compound; system; theory; remark; molecular adsorption energy (negative if bound) [eV]
amorphous SiO2 with 4.1 OH/nm²; "RuO4 adsorbed on a full inhibitor layer of butanoic acid (bound by nPrCOOH + OH* → C4H7O2* + H2O; 3.4 per nm²), less one molecule per cell,, 1.45 nm² supercell"; r2SCAN+rVV10; "not checked against measurements; one patch of a glass that a learned potential made; the slab has a lower form"; -0.58